r2SCAN meta-GGA run on La3GaN in Pm-3m finished: formation energy = -1.0 eV per atom
the study of a defect in DD-RSH-CAM (in r²SCAN+rVV10's lattice) run on (COS)(CO2)7 in R3, substitutional nitrogen on the oxygen site (NO) finished: EC − ED (DD-RSH-CAM) = 6.62 eV, DD-RSH-CAM acceptor ionisation energy of the defect, measured from the valence band edge = 4.80 eV, distance of the deepest charge transition level from the closer band edge, calculated with DD-RSH-CAM = 4.80 eV
r2SCAN meta-GGA run on AgBi2O6 in C2/m finished: K0 = 90 GPa
r²SCAN, with faces that a learned potential relaxed and DFT didn't run on Ba4GeO6 in R-3c finished: E_form of a 5 nm particle from MLFF-relaxed slabs not re-relaxed in DFT = -2.507 eV per atom